DFT results

HSE06 (CP2K, on a learned potential's structure) run on P hopping along O-Si⁴⁺-O at a Si(111)/SiO2 interface, model E (around 28: Si-O-Si 149° and 148°) at +3.7% strain with charge +1 finished: defect formation energy relative to the atom in c-Si and an equally charged host = 4.07 eV